First-principles data

Compound & Symmetry & Theory & Remark & Energy of mixing from BaSi2 and BaGe2 in the P4332 structure [meV/atom] \\
\hline
rhombohedral ordered BaSi₀.₂₅Ge₁.₇₅ & R3 & sX-LDA & doubtful: it includes the strain energy of another functional's geometry & 1.931 \\